{"formula": "ThZr₂Sn", "sg": "Cmcm", "xc": "r2SCAN", "resistivity times mean free path along worst axis [×10⁻¹⁶ Ω m²]": 50.2}
{"formula": "Cu₂NpCl₆", "sg": "P2₁/c", "xc": "r2SCAN+rVV10", "site moments (Cu) [μB]": -0.05, "site moments (Np) [μB]": 2.95}